compound; case; method; remark; result
clean (0001) surface of cobalt; "tricarbonyl(trimethylenemethane)ruthenium adsorbed on a full inhibitor layer of acetic acid (bound by AcOH → C2H3O2* + ½ H2; 6.8 per nm²), 1.47 nm² surface unit cell"; transition-state theory on optB88-vdW//r²SCAN+rVV10; "not checked against measurements; with estimated vibrations"; "log10[k_des,mol (s⁻¹)] at 150 °C 11.9; log10[k_des,mol (s⁻¹)] at 250 °C 13.0"
clean (111) surface of copper; "tetrakis(dimethylamido)hafnium adsorbed on a full inhibitor layer of 1-octanethiol (bound by OctSH → C8H17S* + ½ H2; 6.1 per nm²), 1.48 nm² surface unit cell"; transition-state theory on optB88-vdW//r²SCAN+rVV10; "not checked against measurements; with estimated vibrations"; log10[k_des,mol (s⁻¹)] at 150 °C 11.8